Within DFT (r2SCAN), monoclinic Co₂ZnGa₂ in C2/m is found to have a formation energy of -0.07 eV per atom. orthorhombic MnI₂·2H₂O in Imm2 was studied in r2SCAN+rVV10, where its magnetic moment equals 0.00 μB per atom. Within DFT (r2SCAN), monoclinic Nb₃N₅ in C2/m is found to have a volume of 13.0 Å³ per atom. Within DFT (r2SCAN), orthorhombic Y₂AlGe₃ in Pnma is found to have a volume of 21.1 Å³ per atom.